Computed values

[AM05] ZnMg2O3 (space group P2/m, no. 10), Li replacing Zn, 1 in 8 (remark: doubtful: the moment doesn't fit the electron count, so bands are partly filled on this k-mesh): total spin moment per cell = 0.869 Bohr magnetons, largest atomic spin magnetic moment = 0.074 Bohr magnetons
[r2SCAN] SnZnO3 (space group R32, no. 155), neutral vacancy on the Zn sublattice, 40-atom cell: total spin moment per cell = 2 Bohr magnetons, largest atomic spin magnetic moment = 0.243 Bohr magnetons